Simulation summary

SnO(001) (P4/nmm)/AgCl(100) (Fm-3m) interface by r2SCAN+rVV10 => W_sep 0.722 J/m2, smallest cross-interface atomic separation 2.75 angstrom, interface dipole -1.09 eV
TiRu(110) (Pm-3m)/Ge(100) (Fd-3m) interface by r2SCAN+rVV10 (remark: this method failed a lab check: work of separation) => W_sep 2.88 J/m2
KN3(001) (I4/mcm)/Cu2O(110) (Pn-3m) interface by r2SCAN+rVV10 => W_sep 0.448 J/m2, smallest cross-interface atomic separation 1.86 angstrom, interface dipole -1.16 eV
InGa3N4(010) (Cm) [wurtzite (11-20)]/Ba2ZrS4(001) (I4/mmm) interface by r2SCAN+rVV10 => W_sep 0.786 J/m2, smallest cross-interface atomic separation 2.46 angstrom, interface dipole 1.27 eV